First-principles data

We ran transition-state theory on RPBE//r2SCAN+rVV10 on the reaction SiH2(NHtBu)2 → SiH2(NHtBu)* + NHtBu* (dissociative adsorption) on bare α-Al2O3(0001) (1.37 nm² cell) (remark: r2SCAN+rVV10 missed its lab check on barriers) and found that its log10 k for the surface reaction of the adsorbed reactant (k in s⁻¹, 100 °C) is 6.1, its log10 k for the surface reaction of the adsorbed reactant (k in s⁻¹, 200 °C) is 7.6, its log10 k for the surface reaction of the adsorbed reactant (k in s⁻¹, 300 °C) is 8.6 and its log10 k for the surface reaction of the adsorbed reactant (k in s⁻¹, 400 °C) is 9.3. We ran RPBE//rev-vdW-DF2 on atomic H adsorbed on Al/Co-terminated CoAl(110) precovered with 6.6 Al(CH3) per nm² (0.91 nm² cell) (remark: the same calculation in rev-vdW-DF2 missed its lab check on clean surfaces) and found that its ΔE$_f$ (vs. H$_2$(g)) is -0.33 eV and its change in E$_{ads}$ with respect to the pristine surface (positive = less strongly bound) is 0.27 eV. When the gas-phase proton-transfer reaction ZrClI$_3$ + HI → ZrI$_4$ + HCl is calculated with CCSD(T)//ωB97X-D3(BJ) (remark: the same calculation in ωB97M-V missed its lab check on transition metals' reaction enthalpies), the reaction enthalpy ΔH$_r$ (298 K) is 5.6 kJ/mol. We ran rev-vdW-DF2 on CH3N(CH3)CH2CHNCH adsorbed on Al-terminated NiAl(100) (remark: this method missed its lab check) and found that its formation energy taking CH$_4$(g), NH$_3$(g) and H$_2$(g) as reference states is 3.49 eV. We ran r2SCAN+rVV10//rev-vdW-DF2 on the reaction MoOCl4* → MoCl4* + O* on Si-terminated Mo3Si(110) precovered with 3.0 N(CH3)2 per nm² (1.35 nm² cell) (remark: the same calculation in rev-vdW-DF2 missed its lab check on clean surfaces' barriers; the barrier may be too high, as the path starts above the reactants' lowest state; the saddle has no imaginary mode on a rigid slab; the layer rearranges into a higher form than its reference, and a lower one may exist) and found that its activation energy from the adsorbed reactant is 0.38 eV, its apparent activation energy relative to the gas-phase reactant is -3.07 eV and its ΔE$_a$,app (covered − clean), with gas-phase reference states is 0.15 eV. When an ordered monolayer of the phosphonic acid C6H6F9O3P (R-PO(OH)2 → RPO3H* + ½ H2, R = 1H,1H,2H,2H-perfluorohexyl) on clean aluminum (111) surface (2.9 molecules per nm², 1 per cell) is calculated with BEEF-vdW on rev-vdW-DF2 geometries (remark: not checked against measurements; a thicker slab binds a little more weakly), the ΔE$_{rxn}$ per molecule (vs uncoated surface + gas, negative if favourable) is -2.64 eV. We ran r2SCAN on potassium diffusing by the vacancy mechanism in W (space group Pm$\bar{3}$n, No. 223) (on W's site, paired with a vacancy of W) (remark: this method missed its lab check on differences between solutes) and found that its activation energy of diffusion with equilibrium vacancies is 5.45 eV and its diffusion activation energy at constant vacancy concentration is 1.68 eV. When the reaction Si-O + CH3OH → Si-OCH3 + H-O of one molecule with one Si-O bond in amorphous-phase Zn$_2$SiO$_4$ (at one 1.66 Å bond picked for a low transition state and for a low product, with the attacked Si bonded to 4 O, and the leaving O to 1 Si and 2 Zn at angles of 125° and 130° to the bond, before the molecule comes) is calculated with r2SCAN+rVV10 (remark: a learned potential made the glass), the partial charge of the attacked silicon from Bader analysis is 3.22 e and the Bader charge on the leaving O atom is -1.47 e. When the recoil ejection of F from the surface of initially bare cubic TaN(100), then modified (added F: 10.4 per nm²) (kick along the outward normal to the F atom, which has 1 F-Ta bond to the surface and is outermost, 0.77 nm² cell at 0 K, one trajectory after a recoil of 6.123 eV) is calculated with r2SCAN molecular dynamics, the fluorine height increase Δh at 7.21 fs is 0.53 Å, the fluorine height increase Δh at 16.39 fs is 1.06 Å, the fluorine height increase Δh at 28.96 fs is 1.58 Å, the fluorine height increase Δh at 42.3 fs is 2.02 Å and the fluorine height increase Δh at 59.14 fs is 2.50 Å. We ran optB88-vdW on rev-vdW-DF2 geometries on an ordered monolayer of the phosphonic acid C10H6F17O3P (R-PO(OH)2 → RPO3* + H2, R = 1H,1H,2H,2H-perfluorodecyl) on bare Rh(111) (2.3 molecules per nm², 1 per cell) (remark: this kind of calculation missed its lab check; such changes were mostly too negative; noisy by about 0.05 eV) and found that its Φ$_{coated}$ − Φ$_{uncoated}$ is 0.46 eV. We ran PBEsol on HSE06 geometries on the point defect Cu$_{Ge}$ in rutile GeO$_2$ (charge -2, spin 1/2, about C2h symmetry) and found that its summed spin population Σρ(Cu) is 0.70 electrons, its summed spin population Σρ(Ge) is -0.06 electrons and its summed spin population Σρ(O) is 0.36 electrons. We ran r2SCAN on an unsupported 1.06-nm-thick nanosheet with (100) faces, made of N1 Ti1 (space group Fm$\bar{3}$m, No. 225) (5 atomic layers, with 5.6 Cl atoms/nm² adsorbed in an ordered layer on the top face) and found that its electronic density of states D(E$_F$) per atom of the conducting material is 0.444 states/(eV atom).